Calculated properties

decomposition of surface-bound CH2C(C)CH2 to surface-bound CH2C(C)CH and hydrogen adatom on Ru(10-11) by r²SCAN+rVV10//rev-vdW-DF2 (remark: not checked against measurements) → ΔE_rxn (species adsorbed separately) -0.22 eV
surface step Ir(CH2CHCH2)* + H* → Ir* + CH3CHCH2* on an Ir(111) surface by rev-vdW-DF2 (remark: this method puts whole depositions too far uphill) → ΔE_rxn (species adsorbed separately) 0.93 eV
the reaction Mo(Cp)* + H* → Mo* + CpH* on Mo(321) by rev-vdW-DF2 (remark: this method puts whole depositions too far uphill) → ΔE_rxn (species adsorbed separately) 0.90 eV
α-cristobalite SiO2(101) with 4.9 single silanols per nm², etch step (*O)3Sn(OH) + HF(g) → (*O)3SnF + H2O(g) (HF replacing OH; Sn in place of the reacting Si atom), 1.63 nm² cell by rev-vdW-DF2//r²SCAN+rVV10 (remark: not checked against measurements) → energy of reaction for infinitely separated reactants and products -0.07 eV, reaction energy from separated reactants to adsorbed products -0.75 eV, desorption energy E_des of the volatile product 0.68 eV
reaction Ti(N(CH3)2)2Cl* + Al(CH3)3Cl* → Ti(N(CH3)2)2(CH3)Cl* + Al(CH3)2Cl* on Al-terminated γ-TiAl(110) by optB88-vdW//rev-vdW-DF2 (remark: this method puts whole depositions too far uphill) → ΔE_rxn (species adsorbed separately) -0.40 eV
hydrogenated amorphous silicon carbon nitride (SiCN:H) with 39 at.% H (model composition Si36N22C28H54), reaction Si-CH3 + HBr → Si-Br + CH4 of one molecule with one Si-CH3 bond, lowest value found among bonds of this type by r²SCAN on r²SCAN+rVV10 geometries (remark: the same calculation in r2SCAN+rVV10 missed its lab check on reaction energies; the glass is a bond-switching model) → ΔE_rxn (vs. free molecule + empty glass, by-product removed to the gas phase, negative = favourable) -1.33 eV
reaction Rh(acac)(CO)2* + O* → Rh(acac)(CO)* + CO2* on Rh(111), acac: acetylacetonate by r²SCAN+rVV10//rev-vdW-DF2 (remark: this method puts whole depositions too far uphill; the slab's lower magnetic state isn't used) → ΔE_rxn (species adsorbed separately) 1.02 eV